crystal  space group  case  theory  distance between the C-C neighbours that the load stretches most (at 0% shear strain) [Å]  distance between the C-C neighbours that the load stretches most (at 1.4% shear strain) [Å]  distance between the C-C neighbours that the load stretches most (at 3.5% shear strain) [Å]  distance between the C-C neighbours that the load stretches most (at 7% shear strain) [Å]  distance between the C-C neighbours that the load stretches most (at 10.5% shear strain) [Å]  distance between the C-C neighbours that the load stretches most (at 14% shear strain) [Å]
C  Fd3̄m, cubic  shear plane (111), shear direction [11̄0], remaining stresses zero  DFT-r2SCAN  1.541  1.541  1.542  1.547  1.554  1.565